RPBE run on S diffusion along the Σ13 (320)[001] symmetric tilt grain boundary in fcc Cu (remark: the same calculation in r2SCAN missed its lab check) finished: migration barrier of the pair of substitutional S and a vacancy on Cu sites (along [001]) = 0.57 eV, migration barrier of the pair of substitutional S and a vacancy on Cu sites (along [2-30]) = 1.08 eV
HSE06 on r2SCAN geometries run on gallium zinc oxide (amorphous, 2 Ga per 1 Zn), Ga atom (bonded to 5 O; 3.31 Å from the defect) at an O vacancy holding one H (charge -1; as H on metal; the missing O was bonded to 3 Ga; nearest metals Ga at 1.7 Å, Ga at 1.8 Å, Ga at 2.2 Å, Zn at 2.9 Å and Ga at 3.1 Å) (remark: such values missed their lab check; a learned potential made the glass; metals trap two of the electrons) finished: quadrupole coupling C_Q of ⁷¹Ga = 10.4 MHz
RPBE//rev-vdW-DF2 run on Mo(PF3)5 adsorbate on the mixed molybdenum/nitrogen termination of beta-Mo2N(001) (remark: the same calculation in rev-vdW-DF2 missed its lab check; some starts fell apart, so it may be short-lived) finished: formation energy (against Mo(s), HF(g), PH3(g) and H2(g)) = -6.36 eV
HSE06 run on GaAs, Ga-site Ir (remark: unreliable, as a larger cell changes the relaxation energy greatly) finished: relaxation energy (electron capture at charge +1) = 0.25 eV
rev-vdW-DF2 run on CH2CHCH2-precovered Ir(111) (2.9 CH2CHCH2 per nm²) with adsorbed OH, lateral cell area: 1.03 nm² (remark: this method missed its lab check on clean surfaces) finished: formation energy (against H2O(g) and H2(g)) = 0.11 eV, change in adsorption energy from the clean surface (positive if weaker) = -0.09 eV
PBEsol on HSE06 geometries run on wurtzite GaN (space group P63mc), Ge on Ga's site next to interstitial N, charge +1, spin 1/2, about C1 symmetry, nucleus: N with 1 N at 1.33 Å, 1 Ge at 1.80 Å and 1 Ga at 1.91 Å, part of the defect, 1.33 Å from the atom with the most spin finished: isotropic ¹⁴N hyperfine coupling a = 6.63 MHz, axial ¹⁴N hyperfine coupling b (A∥ = a + 2b) = 16.0 MHz, quadrupole coupling eQVzz/h of ¹⁴N = -3.82 MHz, net spin on the atom (in its Voronoi cell) = 0.308 electrons
harmonic transition-state theory on RPBE//rev-vdW-DF2 run on reaction Ta(N(CH3)2)5(NH2)* + H* → Ta(N(CH3)2)4(NH2)* + HN(CH3)2* on N-terminated ε-TaN(10-11) (remark: only an estimate, as no saddle converged) finished: log10 of the forward rate constant in s⁻¹ (200 °C, per site at unit coverages) = 13.0, log10 of the forward rate constant in s⁻¹ (300 °C, per site at unit coverages) = 13.1, log10 of the forward rate constant in s⁻¹ (400 °C, per site at unit coverages) = 13.1, log10 of the backward rate constant in s⁻¹ (300 °C, per site at unit coverages) = -6.7
RPBE//r2SCAN+rVV10 run on initially bare α-MoO3(010), after replacing 5.4 O per nm² by 2 F each, reaction O(surface) + 2 HF(g) → 2 F(surface) + H2O(g), 1.29 nm² cell (remark: not checked against measurements; a rebuilt layer, which a real surface needn't reach; the slab may be too thin) finished: mean reaction energy (from 3.1 per nm² up to this coverage) = -0.41 eV
transition-state theory on r2SCAN+rVV10 with PBEsol's prefactor run on isolated Ag adatom on Rh(111) under 3% biaxial compressive strain (remark: not checked against measurements; the slab's magnetism may be an artefact; only a scale, as the barrier is under 3 kT) finished: rate per path of hopping in the easiest direction (25 °C) = 7.3e+10 s⁻¹, rate per path of hopping in the easiest direction (100 °C) = 1.3e+11 s⁻¹, rate per path of hopping in the easiest direction (250 °C) = 2.5e+11 s⁻¹, rate per path of hopping in the easiest direction (400 °C) = 3.5e+11 s⁻¹
B3LYP-D4/C-PCM run on saddle point for cleavage of the Hf-O bond of the Hf(OH)3-OHf(OH)3 model cluster of HfO2 by H2O, in aqueous solution, 4 further explicit waters, in pure water, hydrolysis; at this point: Hf-O breaks finished: Hf-O distance (bond to the leaving group) = 2.912 Å, magnitude of the imaginary frequency = 71 cm-1
harmonic transition-state theory on RPBE//rev-vdW-DF2 run on SiH3CH3(a) → SiH2CH3(a) + H(a) on Si-terminated Mo3Si(110) predosed to a coverage of 11.1 C atoms/nm², lateral cell area: 1.35 nm² (remark: the layer has a lower arrangement that the search missed; the surface itself rearranges; counts from the reactant's rearranged layer; may include a further rebuilding of the surface; any barrier to entering the layer is left out) finished: log10 of the reaction probability per collision from the gas (300 °C, if the layer doesn't block it) = -10.3
CCSD(T)//ωB97X-D3(BJ) run on gas-phase reaction of YCl3 with (CH3)3CNH2 to form Y((CH3)3CNH)Cl2 by proton transfer and HCl elimination (remark: the same calculation in ωB97M-V missed its lab check on transition metals' reaction enthalpies) finished: reaction enthalpy at 298 K = 100.8 kJ/mol
RPBE molecular dynamics run on single-layer WSe2 nanosheet, one impact of a neutral 25 eV Ar atom, 0 K slab, normal-incidence trajectory whose line lies 1.12 Å from Se at the top and 1.16 Å from W 1.7 Å under the top (remark: not checked against measurements; one trajectory, not a mean) finished: greatest depth of the Ar (below the host's highest atom, negative above it) = -0.56 Å, greatest recoil energy of any of the slab's atoms = 5.86 eV
ωB97M-V//ωB97X-D3(BJ) run on homogeneous gas reaction SnCl2 + SiCl3 → SnCl + SiCl4 (abstraction route) finished: reaction enthalpy at 298 K = -68.2 kJ/mol, Gibbs energy of reaction at 100 °C and 1 bar = -53.3 kJ/mol, Gibbs energy of reaction at 200 °C and 1 bar = -49.4 kJ/mol, Gibbs energy of reaction at 300 °C and 1 bar = -45.6 kJ/mol, Gibbs energy of reaction at 400 °C and 1 bar = -41.8 kJ/mol
rev-vdW-DF2 run on O adatom on Si-terminated NiSi2(111) at an Si precoverage of 15.6 nm⁻², lateral cell area: 1.15 nm² finished: shortest bond from adsorbate O to surface Si = 1.65 Å
RPBE run on interstitial S at the asymmetric 52.2° grain boundary (3 -4 0)/(2 -11 10) (Σ75) in bcc Mo, site ranked 67 of 93 from the most stable by a learned potential, 0.67 solute atoms per nm² (remark: not checked against measurements) finished: segregation energy from its most stable site in bulk Mo (negative if bound) = -0.13 eV